When CdSe (F-43m) is measured, the band gap is 1.7 eV (zincblende, 300 K). Calculations on sphalerite-type CdSe with PW91 yield a theoretical smallest direct gap of 0.474 eV.